Within r2SCAN meta-GGA, HgPdV2S4 in C2/m (no spin) is found to have an E_form of -0.71 eV atom⁻¹. Within r2SCAN+rVV10, GaBr in Fm-3m is found to have a net spin moment of 0.00 Bohr magnetons per atom.